GGA-PBE gives PbZrBa2O6 [#123] (+0.5% equibiaxial strain in (110)) a strain energy E_s of 0.568 meV/atom and a mean in-plane stress (negative in compression) of 1.302 GPa.

PET-OMat-S (machine-learned potential) gives MoNbN2 [#164] (ε_biax = +1.6% in the (0001) plane, all other strains zero) a strain energy E_s of 10.96 meV/atom and a mean in-plane stress (negative in compression) of 10.06 GPa.

PET-OMAD-S (machine-learned potential) predicts that δ2-MoN (+2% equibiaxial strain in (0001)) has a strain energy E_s of 13.71 meV/atom and a mean in-plane stress (negative in compression) of 11.00 GPa.

GGA-PBEsol gives WZrTe8 [#89] (+1.2% equibiaxial strain in (001)) a strain energy E_s of 2.455 meV/atom and a mean in-plane stress (negative in compression) of 1.153 GPa.

GGA-PBE predicts that BiY2SbO7 [#74] (applied [001]–[010] shear of +3.6%) has a strain energy E_s of 5.056 meV/atom and a shear stress component of 3.154 GPa.

PET-OMat-S (machine-learned potential) predicts that orthorhombic PbBaO3 (ε_biax = +2.4% in the (001) plane, all other strains zero) has a strain energy E_s of 11.87 meV/atom and a mean in-plane stress (negative in compression) of 4.526 GPa.

SevenNet-0 (machine-learned potential) gives Ni2PdPtGe4 [#6] (applied [100]–[010] shear of +4.5%) a strain energy E_s of 4.141 meV/atom and a shear stress component of 1.964 GPa.

SevenNet-0 (machine-learned potential) gives Tl2MnGeTe4 [I-42m] (+2.4% biaxial strain in the (001) plane, other dimensions held) a strain energy E_s of 4.874 meV/atom and a mean in-plane stress (negative in compression) of 0.932 GPa.

PET-OMat-S (machine-learned potential) predicts that C14 HfFe2 [P63/mmc] (+2.25% uniaxial strain along [0001]) has a strain energy E_s of 3.880 meV/atom and an axial stress under uniaxial loading (tensile positive) of 4.002 GPa.

EAM (force field) predicts that Ti2CoCu [P4/mmm] (+2% uniaxial strain along [100]) has a strain energy E_s of 1.079 meV/atom and an axial stress under uniaxial loading (tensile positive) of 1.356 GPa.

GGA-PBEsol gives ordered Hg0.5Zn0.5S [#156] (uniaxially strained by +1.5% along [11-20]) a strain energy E_s of 0.851 meV/atom and an axial stress under uniaxial loading (tensile positive) of 0.860 GPa.

Stillinger-Weber (force field) gives Hg4ZnSe5 [R3m] (-0.5% biaxial strain in the (0001) plane) a strain energy E_s of 0.414 meV/atom and a mean in-plane stress (negative in compression) of -0.490 GPa.